Computed values

[r²SCAN] IrCo5Ni (Cmmm, orthorhombic), +3% biaxial strain in the (100) plane, other dimensions held: net magnetic moment = 1.57 μB per atom
[PBEsol+SOC] V2SnO6 (P-31m), spins alternating (0001) planes: net magnetic moment = 0.00 μB per atom
[HSE12] NiPd2Co (I4/mmm, tetragonal): net magnetic moment = 0.94 μB per atom
[AM05] Co7Al (Fm-3m, cubic), +1.5% biaxial strain in the (001) plane: net magnetic moment = 1.13 μB per atom
[GGA-PBEsol] CrTi2HfN4 (Cmmm, orthorhombic), -0.5% uniaxial strain along [010]: net magnetic moment = 0.12 μB per atom
[r²SCAN] HfMn2Al5 (I4/mmm, tetragonal): net magnetic moment = 0.00 μB per atom
[HSE] LiLu2OsO6 (P21/c, monoclinic), on the lattice of LiLa2OsO6: net magnetic moment = 0.30 μB per atom
[PBE+U] GdAu3Pb6 (Cmcm, orthorhombic): net magnetic moment = 0.77 μB per atom